First-principles data

1. titanium dioxide-II (1 1 1) (#60), on: cation: r²SCAN+U adsorption energy of NH3 on a metal or metalloid ion -1.42 eV
2. pyrolusite (manganese dioxide), (1 1 0) surface plane, on: cation: r²SCAN+U adsorption energy of NH3 on a metal or metalloid ion -1.72 eV